Calculated properties

Sn substituting for Ni at the (011) twin boundary in MnP-type NiSi, 3.01 solute atoms per nm² by r2SCAN + Landauer transport (remark: this method missed its lab check on pure metals' clean boundaries; the solute changed the boundary's structure; may not be converged) => segregation-induced change in GB specific resistance 0.41 fΩ m², Sharvin-corrected specific resistance 2.25 fΩ m², mean electron reflectance 55.9 %, area-normalised Landauer conductance, G/A 0.2487 ×10¹⁵ S/m²